Zr<sub>3</sub>InB [Pm-3m], neutral vacant Zr site, 35-atom supercell, referenced to the pure elements by r2SCAN+SOC (remark: doubtful: it includes the strain energy of another functional's geometry) => formation energy 3.37 eV
Cs<sub>4</sub>Cu<sub>2</sub>SbBi [Amm2], neutral vacant Cs site (16-fold site), 32-atom supercell, referenced to the pure elements by r²SCAN => formation energy 1.37 eV